First-principles data

According to r²SCAN shifted to the HSE06 gap, rubidium zirconate (No. 63) has a refractive index at long wavelengths of 1.76, an electronic permittivity of 3.10, a refractive index at 589 nm of 1.79, a birefringence at long wavelengths of 0.057, a birefringence at 589 nm of 0.060 and a Abbe number of 41.

According to r2SCAN meta-GGA, Cu₃InS₄ (No. 31) has a calculated band gap of 0.0 eV.

At the r2SCAN meta-GGA level, CeCuSn (P63mc) shows a log moment slope with log volume of 0.11 and a hydrostatic bulk modulus of 62.8 GPa.

At the r2SCAN meta-GGA level, ScCo2ZnGe2 (P-3m1) shows a mean Bader basin volume (Sc) of 11.4 Å³, a mean Bader basin volume (Co) of 13.1 Å³, a mean Bader basin volume (Zn) of 11.0 Å³ and a mean Bader basin volume (Ge) of 18.9 Å³.